Compound	Symmetry	System	Method	Remark	Result
MgTiO2	P6_3/mmc, No. 194	-	HSE06	-	computed lowest direct bandgap 2.24 eV
Sr2GaSbO6	Fm-3m, No. 225	element: O, temperature: 1200, vacancies: 2	PET-MAD, by classical dynamics	an upper limit	log10 of the O tracer diffusion coefficient (or its upper bound) at 1200 K with 2% O vacancies, from MD with a universal interatomic potential -6.83 cm²/s; log₁₀ σ_O (ionic, 1200 K, 2% of O sites vacant, universal-potential MD, value or upper limit) -1.28 S/cm
Lu2Os	I4/mmm, No. 139	-	PBE	-	formation energy per atom -0.28 eV/atom
InCl (001)	P4/nmm, No. 129	-	r²SCAN+rVV10	-	surface energy γ 0.20 J m-2